{"formula": "La4N2S3", "sg": "Pnnm", "case": "at 600 K", "xc": "DFT-r2SCAN", "heat-carrier mean free path (median) [nm]": 10, "median vg of heat-carrying phonons [km/s]": 2.4, "median relaxation time τ of the heat carriers [ps]": 4.7}
{"formula": "monoclinic FeO7P2Pb", "sg": "P2_1/c", "case": "at 300 K", "xc": "r2SCAN+U", "heat-carrier mean free path (median) [nm]": 13, "median vg of heat-carrying phonons [km/s]": 1.9, "median relaxation time τ of the heat carriers [ps]": 6.0}
{"formula": "YBiO3", "sg": "Pnma", "case": "at 600 K", "xc": "DFT-r2SCAN", "heat-carrier mean free path (median) [nm]": 15, "median vg of heat-carrying phonons [km/s]": 2.2, "median relaxation time τ of the heat carriers [ps]": 7.0}
{"formula": "trigonal NiO6TeTi", "sg": "P-31c", "case": "at 600 K", "xc": "r2SCAN+U", "heat-carrier mean free path (median) [nm]": 16, "median vg of heat-carrying phonons [km/s]": 3.4, "median relaxation time τ of the heat carriers [ps]": 3.8}